Simulation summary

According to r2SCAN+rVV10, the reaction Hf(TMEDA)* + 4 F* → Hf vacancy + HfF4(TMEDA)(g) (TMEDA = tetramethylethylenediamine) at a top Hf atom (originally bonded to 6 F; already out on the surface, 6.3 Å from its lattice site) on F-terminated m-HfO2(-111) (18.3 F nm⁻²) (restructured surface, 1.31 nm² supercell) (remark: not checked against measurements; the surface has many rebuilt forms, and lower ones may exist; the surface is metastable, as it has a lower form) has a desorption energy of the volatile etch product of 3.36 eV.
At the TASK on r2SCAN geometries level, S-doped BP (F-43m, 3.12% of P sites substituted, 1.3×10²¹ cm⁻³) (non-SOC calculation, ordered array of neutral impurities, host at its undoped r2SCAN lattice constants) (remark: not checked against measurements) shows an EF − EC (rigid-band approximation, undoped host at the same electron concentration) of 0.318 eV and a g(EF) of the undoped host in the rigid-band model at equal electron concentration of 6.4e+21 per eV per cm³.